First-principles data

Q: What does transition-state theory on optB88-vdW//r²SCAN+rVV10 give for MoO2Cl2 adsorbed on a full inhibitor layer of butylphosphonic acid (bound by BuPO3H2 + OH* → PC4H10O3* + H2O; 3.4 per nm²) on a-SiO<sub>2</sub> slab with 4.1 surface OH per nm² (1.45 nm² surface unit cell, gas-phase pressure of 10 Pa) (remark: not checked against measurements; one patch of a glass that a learned potential made; the slab has a lower form; with estimated vibrations)?
A: The log10 of the equilibrium fractional coverage by the intact molecule, ignoring reactions (400 °C) is -7.1.

Task: estimate the transition-state theory on rev-vdW-DF2//r²SCAN+rVV10 result for HfCl4 adsorbed on a full inhibitor layer of ethanol (bound by EtOH → C2H5O* + ½ H2; 6.7 per nm²) on bare (100) face of TiN (1.78 nm² surface unit cell, gas-phase pressure of 10 Pa) (remark: not checked against measurements; with estimated vibrations).
Answer: log10 of the equilibrium fractional coverage by the intact molecule, ignoring reactions (250 °C) -10.4

Q: What does transition-state theory on rev-vdW-DF2//r²SCAN+rVV10 give for tetrakis(dimethylamido)hafnium adsorbed on a full inhibitor layer of (dimethylamino)trimethylsilane (bound by SiMe3(NMe2) + H* → SiC3H9* + C2H7N; 2.7 per nm²), less one molecule per cell, on a-Al<sub>2</sub>O<sub>3</sub> slab with 7.2 surface OH per nm² (1.11 nm² surface unit cell, gas-phase pressure of 10 Pa) (remark: not checked against measurements; one patch of a glass that a learned potential made; the slab has a lower form; with estimated vibrations)?
A: The log10 of the equilibrium fractional coverage by the intact molecule, ignoring reactions (250 °C) is -7.3.

Task: estimate the transition-state theory on optB88-vdW//r²SCAN+rVV10 result for pinacolborane adsorbed on W (110), bare (1.13 nm² surface unit cell, gas-phase pressure of 10 Pa) (remark: not checked against measurements).
Answer: log10 of the equilibrium fractional coverage by the intact molecule, ignoring reactions (250 °C) 0.0

Task: estimate the transition-state theory on optB88-vdW//r²SCAN+rVV10 result for MoCl5 adsorbed on a full inhibitor layer of C6H6 (bound by C6H6 → C6H5* + ½ H2; 2.6 per nm²), less one molecule per cell, on bare Mo(110) (1.54 nm² cell, gas at 10 Pa) (remark: not checked against measurements; with estimated vibrations).
Answer: log10 of the equilibrium fractional coverage by the intact molecule, ignoring reactions (400 °C) 0.0

Task: estimate the transition-state theory on r²SCAN+rVV10 result for (cyclopentadienyl)tris(dimethylamido)hafnium adsorbed on a full inhibitor layer of bis(dimethylamino)dimethylsilane (bound by SiMe2(NMe2)2 + H* → SiC4H12N* + C2H7N; 1.7 per nm²), less one molecule per cell, on a-HfO<sub>2</sub> slab with 6.7 surface OH per nm² (1.19 nm² surface unit cell, gas-phase pressure of 10 Pa) (remark: not checked against measurements; one patch of a glass that a learned potential made; with estimated vibrations).
Answer: log10 of the equilibrium fractional coverage by the intact molecule, ignoring reactions (250 °C) -2.3

Task: estimate the transition-state theory on r²SCAN+rVV10 result for (cyclopentadienyl)tris(dimethylamido)hafnium adsorbed on a full inhibitor layer of bis(dimethylamino)dimethylsilane (bound by SiMe2(NMe2)2 → SiC6H17N2* + ½ H2; 1.9 per nm²) on bare Ru(0001) (1.57 nm² cell, gas at 10 Pa) (remark: not checked against measurements; with estimated vibrations).
Answer: log10 of the equilibrium fractional coverage by the intact molecule, ignoring reactions (250 °C) -8.5

Q: What does transition-state theory on optB88-vdW//r²SCAN+rVV10 give for H2 adsorbed on β-Si3N4(0001) with 6.0 OH and 6.0 NH per nm², carrying the product of Mo(CO)6 → Mo(CO)5* + CO (1.50 nm² surface unit cell, gas-phase pressure of 10 Pa) (remark: not checked against measurements; the slab has a lower form)?
A: The log10 of the equilibrium fractional coverage by the intact molecule, ignoring reactions (250 °C) is -7.7.

Q: What does transition-state theory on rev-vdW-DF2//r²SCAN+rVV10 give for MoOCl4 adsorbed on bare Cu(111) (0.88 nm² cell, gas at 10 Pa) (remark: this method missed its lab check on desorption)?
A: The log10 of the equilibrium fractional coverage by the intact molecule, ignoring reactions (250 °C) is 0.0.